First-principles data

Formula  Space group  Case  Functional  Remark  WF [eV]  measured
alpha-arsenic  -  atomically thin sheet, 3 layers  DFT-LDA  -  4.6  As (R-3m): work function = 3.75 eV (polycrystal, not well substantiated, photoelectric)
C14 ZrMn2  P63/mmc  (10-10) surface, 4.2 Å film  r2SCAN+rVV10  doubtful  3.7  -
YNi  -  (001) film, about 11 Å thick  GGA-PBEsol  -  3.2  -
CdNiSn₂(101̄0) surface  No. 164  11.0 Å film  GGA-PBE  -  4.2  -
3R-NbS2  R3m  sheet, 5 layers  rev-vdW-DF2  -  6.3  -
hexagonal Ag2O  P-3m1  (11-20) surface, 12.8 Å film  GGA-PBE  -  5.0  -
Mo₃Sn  -  thin film exposing the (0001) face, about 9 Å thick  DFT-LDA  -  4.8  -
TaMoSe4  C2/m  sheet, 3 layers  r2SCAN meta-GGA  -  5.6  -
GeLaSn(100) surface  No. 119  6.5 Å film  DFT-LDA  -  3.4  -
Ta3B2  P4/mbm  (100) surface, 6.2 Å film  r2SCAN meta-GGA  -  4.1  -
CdGe₂Li₂Sn(112̄0) surface  No. 160  8.9 Å film  GGA-PBEsol  -  4.1  -
Ta (tantalum)  No. 229  (110) face, 4.6 Å film  r2SCAN meta-GGA  -  4.7  work function = 4.82 eV (bcc, single crystal, (110) face)
WC-type tungsten mononitride(112̄0) surface  -  10.0 Å film  GGA-PBE  -  4.4  WN (phase not stated): work function = 5 eV (capacitor top electrode material)
InSbTe₃  -  arsenic incorporated on the tellurium sublattice (next to 3 In and 3 Sb) in a sheet, 1 in 12  PBE+D3(BJ)  -  5.0  -
lautite (AsCuS)  -  (010) face, 7.5 Å film  GGA-PBEsol  -  5.1  -
ThCr2Si2-type As₂BaRu₂(101) surface  No. 139  7.9 Å film  GGA-PBE  -  4.1  -
MoSi₄W(110) surface  No. 67  3.9 Å film  GGA-PBEsol  -  5.0  -
HfWO4  Pmmm  (010) surface, 3.4 Å film  r2SCAN meta-GGA  -  4.7  -
pyrite-type silicon diphosphide(001) surface  No. 205  8.5 Å film  GGA-PBEsol  doubtful  5.0  -
NiSb₂ (nickel diantimonide)  No. 58  (010) face, 12.6 Å film  DFT-LDA  -  4.7  -
HfN₂Zr(100) surface  No. 59  9.4 Å film  GGA-PBEsol  -  3.9  -
Cd₃Sc  -  thin film exposing the (0001) face, about 10 Å thick  HSEsol  doubtful: this k-mesh is coarse for a metal  4.1  -
NiAs  -  (11-20) film, about 7 Å thick, with Fe for the outermost Ni  AM05  -  4.7  -
S₈Se₃Te₅Zr₈  -  atomically thin sheet  GGA-PBE  doubtful  4.8  -